First-principles data

hybrid DFT (HSE06) gives Sr<sub>4</sub>Ba<sub>5</sub> (space group No. 139) (remark: doubtful: it includes the strain energy of another functional's geometry) a formation energy of 0.01 eV/atom.

hybrid DFT (HSE06) predicts that an In dopant on a Tl site (InTl) in TlC<sub>4</sub>O<sub>2</sub>F<sub>2</sub> (space group No. 2) (1 of 4 replaced) has a calculated widest gap near the Fermi level of 3.125 eV and a calculated gap between filled and empty levels of 3.125 eV.

SOGGA predicts that Sn substituting for Ta (site 2 of 2) in Ta2W3TiC6 (space group P4mm) (1 in 8) has a density of states within about 0.4 eV of the Fermi level of 0.378 states/eV per atom.

hybrid DFT (HSE06) predicts that a Pt dopant on a Pd site (PtPd) in PdLa<sub>2</sub>Ge<sub>2</sub> (space group No. 12) (1 of 6 replaced) has a substitution energy of -0.39 eV.

rev-vdW-DF2 gives Hf<sub>2</sub>SeTe<sub>3</sub> (space group No. 164) an elastic constant C44 of 12.23 GPa and a Poisson's ratio (Hill average) of 0.196.

HISS gives the (001) surface of Zr3Au2Zn4 (space group C2/m) (21.0 Å film) a calculated band gap of 0.00 eV.

PET-OMAD-S (machine-learned potential) predicts that Ag<sub>4</sub>Mg<sub>2</sub>Sr (space group No. 139) has an elastic constant C44 of 20.47 GPa, a Poisson's ratio (Hill average) of 0.306, a longitudinal speed of sound in a polycrystal of 3.674 km/s, a transverse speed of sound in a polycrystal of 1.944 km/s and an elastic Debye temperature of 236.0 K.

hybrid DFT (HSE06) gives neutral interstitial S (S<sub>i</sub>) in Zn<sub>7</sub>S<sub>4</sub>Se<sub>3</sub> (space group No. 8) (28-atom supercell) a calculated widest gap near the Fermi level of 2.666 eV and a calculated gap between filled and empty levels of 2.666 eV.

DFT (PBEsol) gives NbTaMo<sub>2</sub>As<sub>6</sub> (space group No. 8) a formation energy of -0.36 eV/atom.

DFT (PBEsol) predicts that the ZnAcAsO(101) surface (space group No. 129) (11.3 Å thin film) has an electron affinity of 1.91 eV.

HSE06@PBE predicts that NaK<sub>2</sub>P (space group No. 186) has a calculated band gap of 0.87 eV.

DFT (r2SCAN) gives BaPd3O4 (space group Pm-3n) a volume of 13.3 Å³/atom.

DFT (PBEsol) predicts that the Al<sub>2</sub>Fe<sub>3</sub>(100) surface (space group No. 43) (8.6 Å thin film) has a mean distance to the nearest neighbour of 2.398 Å, a distance between the film's outermost nuclei of 6.807 Å and a shortest distance between two atoms of 2.339 Å.

DFT (r2SCAN) predicts that the Ta<sub>2</sub>Ti<sub>4</sub>C<sub>5</sub>(110) surface (space group No. 12) (13.3 Å thin film) has a work function of 3.02 eV.

DFT (r2SCAN) gives an Y dopant on a Hf site (YHf) (site 4 of 4) in Hf<sub>7</sub>C<sub>3</sub> (space group No. 166) (1 of 28 replaced) a substitution energy of 1.03 eV.

hybrid DFT (HSE06) predicts that an In dopant on a Si site (InSi) in AlNb<sub>4</sub>SiC<sub>2</sub> (space group No. 187) (1 of 4 replaced) has a density of states within about 0.4 eV of the Fermi level of 0.313 states/eV per atom.

DFT (r2SCAN) predicts that the GaFrP(100) surface (space group No. 71) (3.9 Å thin film) has a surface energy of 0.45 J/m2.

optPBE-vdW gives Y<sub>2</sub>Mg (space group No. 123) a density of states within about 0.4 eV of the Fermi level of 1.291 states/eV per atom.

OFR2 predicts that Hf substituting for Ti (8-fold site) in Ti6MoCo5 (space group Immm) (1 in 12) has a density of states within about 0.4 eV of the Fermi level of 0.675 states/eV per atom, a spin polarisation near the Fermi level of 41.65 %, a net spin moment of the cell of 5.97 μB and a largest spin moment on one atom of 0.982 μB.

r²SCAN+D4 gives the Al<sub>6</sub>Ag(001) surface (space group No. 139) (13.7 Å thin film) a surface energy of 1.40 J/m2.

hybrid DFT (HSE06) predicts that an In dopant on a Sb site (InSb) in Ru<sub>4</sub>SrSb<sub>12</sub> (space group No. 204) (1 of 24 replaced) has a substitution energy of 0.99 eV.

hybrid DFT (HSE06) predicts that a film with its surfaces parallel to the (101) planes of Ti<sub>5</sub>Sb<sub>3</sub> (~7 Å thick, outermost Ti replaced by Zr) has a calculated band gap of 0.00 eV.

hybrid DFT (HSE06) gives Ga<sub>3</sub>AlRu<sub>2</sub> (space group No. 5) a density of 8.754 g/cm³, a mean distance to the nearest neighbour of 2.556 Å, a lattice constant a of 4.710 Å, a lattice constant b of 8.113 Å, a lattice constant c of 4.943 Å and a β of the conventional cell of 118.3 °.

vdW-DF-cx predicts that a W dopant on a Lu site (W<sub>Lu</sub>) in zircon-type lutetium vanadate (W doping level: 16.7%) (remark: doubtful: the moment doesn't fit the electron count, so bands are partly filled on this k-mesh) has a net spin moment of the cell of 2.245 μB and a largest spin moment on one atom of 0.758 μB.

EAM (force field) predicts that Ta2PtAl3 (space group P63/mmc) (remark: doubtful: it relaxed to a cell whose proportions differ from the given one's by over 8%) has a volume of 16.9 Å³/atom.

PET-OMat-S (machine-learned potential) predicts that neutral antisite Ca on the Mg sublattice (CaMg) in MgCa<sub>5</sub> (space group No. 189) (36-atom host supercell, Ca-rich regime) has a formation energy of 0.13 eV.

DFT (PBEsol) gives FrAgSnCl5F (space group P1) a bulk modulus of 11 GPa.

optPBE-vdW gives a neutral Co-on-Ge antisite (site 3 of 3) in Co8Ge5Si3 (space group R3) (32-atom cell) a density of states within about 0.4 eV of the Fermi level of 0.660 states/eV per atom, a spin polarisation near the Fermi level of -24.91 %, a net spin moment of the cell of 5.034 μB and a largest spin moment on one atom of 1.691 μB.

hybrid DFT (HSE06) gives the AlAg<sub>2</sub>Ti(110) surface (space group No. 123) (8.4 Å thin film) a calculated band gap of 0.00 eV.

hybrid DFT (HSE06) gives Y6IrO12 (space group R-3) a calculated widest gap near the Fermi level of 2.836 eV, a calculated gap between filled and empty levels of 2.203 eV and a largest spin moment on one atom of 1.305 μB.

HSEsol gives InCuPdTi (space group No. 216) a density of states within about 0.4 eV of the Fermi level of 0.372 states/eV per atom.

DFT (PBEsol) predicts that the Ag<sub>3</sub>Pt(010) surface (space group No. 12) (7.1 Å thin film) has a density of states within about 0.2 eV of the Fermi level of 0.304 states/eV per atom.